First-principles data

[r²SCAN] Mn7O12 [P-1, #2]: maximum on-site magnetic moment = 3.95 μB, magnetisation μ_0M = 0.00 T, energy gain of the FM state over the most stable alternative spin configuration = -30 meV per magnetic atom
[r²SCAN] CeLuNp2O6 [P1, #1]: maximum on-site magnetic moment = 3.26 μB, magnetisation μ_0M = 0.71 T, energy gain of the FM state over the most stable alternative spin configuration = 2 meV per magnetic atom